Simulation summary

The etch step (*O)3Si(NH2) + HF(g) + H2O(g) → (*O)3SiF + H2O(g) + NH3(g) (HF replacing NH2, with H2O as the proton's relay) on (101) face of α-cristobalite SiO2 carrying 4.9 NH2 per nm² (1.63 nm² cell) was studied in r2SCAN+rVV10 (remark: not checked against measurements; the surface is metastable, as it has a lower form), where its co-adsorption energy of both molecules before reaction (negative if bound) equals -1.37 eV, its reaction energy (from the separated reactants to the separated products) equals -0.72 eV, its reaction energy (from the separated reactants to the separated products, at the best site found) equals -0.85 eV, its reaction energy (from the separated reactants to the adsorbed products, before desorption) equals -1.62 eV and its desorption energy of both gaseous products equals 0.90 eV.